## monoclinic LaYO2(O2) in Cm
PBEsol results
electron–phonon contribution to dE_g/dT near 300 K (lattice held fixed): -1.191 meV/K
ε∞ (PBEsol): 4.40
static dielectric constant (PBEsol): 15.3
⟨ħω⟩ of the polar modes (PBEsol): 60 meV